{"formula": "the sublimation Ga2(C7H17N2O)2(Me)4(s) → Ga2(C7H17N2O)2(Me)4(g) (C7H17N2O has SMILES CN(C)CC([O-])CN(C)C)", "case": "molecular crystal, space group P-1, 1 formula unit per primitive cell, hypothetical packing copied from the In analogue, an ordered model of a disordered crystal", "xc": "rev-vdW-DF2", "remark": "this method missed its lab check on differences between like compounds; probably too high, as the crystal has no thermal expansion or disorder", "molar entropy of sublimation at T = 298 K and p = 1 bar [J/(mol K)]": 238}
{"formula": "solid Pb(C4H10NS)2 (C4H10NS has SMILES CN(C)CC[S-])", "case": "molecular crystal, space group P212121, 4 formula units per primitive cell, an ordered model of a disordered crystal", "xc": "rev-vdW-DF2", "remark": "this method missed its lab check on differences between like compounds; probably too high, as the crystal has no thermal expansion or disorder", "molar entropy of sublimation at T = 298 K and p = 1 bar [J/(mol K)]": 220}
{"formula": "the sublimation 1/2 Y2(OtBu)2(C5H5)4(s) → YC14H19O(g)", "case": "molecular crystal, space group P21/c, 2 formula units per primitive cell, hypothetical packing copied from the Er analogue", "xc": "rev-vdW-DF2", "remark": "this method missed its lab check on differences between like compounds; probably too high, as the crystal has no thermal expansion or disorder; a very soft mode may overstate the entropy and pressure", "molar entropy of sublimation at T = 298 K and p = 1 bar [J/(mol K)]": 274}
{"formula": "the sublimation 1/4 Zn4(C5H9O2)4(Et)4(s) → ZnC7H14O2(g) (C5H9O2 has SMILES [O-]CC1CCCO1)", "case": "molecular crystal, space group I41/a, 2 formula units per primitive cell", "xc": "rev-vdW-DF2", "remark": "this method missed its lab check on differences between like compounds; probably too high, as the crystal has no thermal expansion or disorder", "molar entropy of sublimation at T = 298 K and p = 1 bar [J/(mol K)]": 212}